DFT results

Q: What does MACE-MPA-0 (machine-learned potential) give for Zr$_2$Ta$_3$C$_5$ [C2/m] (+2.25% biaxial strain in the (001) plane)?
A: The E(ε) − E(0) is 25.23 meV atom⁻¹ and the direction-averaged in-plane stress σ$_{ip}$ (positive for tension) is 14.58 GPa.

Task: estimate the DFT-PBE result for Ti$_2$Co$_3$Ag [R-3m].
Answer: net magnetization 0.4 μ_B/atom

Q: What does DFT (LDA) give for rock-salt lead telluride [Fm-3m]?
A: The VRH Poisson's ratio is 0.255, the v$_L$ (polycrystal) is 3.293 km/s, the transverse sound velocity v$_t$ of the polycrystalline aggregate is 1.888 km/s and the θ$_D$ from the mean sound velocity is 195.4 K.
Experimentally, it has a Poisson's ratio of 0.26, a longitudinal speed of sound of 2900 m/s, or 2.9 km/s (NaCl type), a transverse speed of sound of 1610 m/s (300 K, ultrasonic pulse-echo) and a Debye temperature of 130 K (calorimetric).

Q: What does PET-OMat-S (machine-learned potential) give for In$_7$PAs$_6$ [R3] (+3% biaxial strain in the (11-20) plane)?
A: The V/N is 30 A^3/atom.

Q: What does DFT (r2SCAN) give for Ge$_2$SnN$_4$ [Pm]?
A: The mean distance between the tin site and the 4 closest atoms is 2.009 Å.

Q: What does DFT-PBE give for BaGeSi3O9 [P-6c2]?
A: The hole conductivity effective mass (directional harmonic mean) is 2.268 m₀.

Task: estimate the GFN1-xTB (tight binding) result for Al$_2$PAs [P-4m2] (+2% uniaxial strain along [110], other dimensions held).
Answer: E(ε) − E(0) 2.563 meV atom⁻¹ and uniaxial normal stress (compression negative) 1.888 GPa

Q: What does PET-MAD-S 1.6 (machine-learned potential) give for Cd$_2$SbI [P4/mmm]?
A: The V/N is 29 A^3/atom.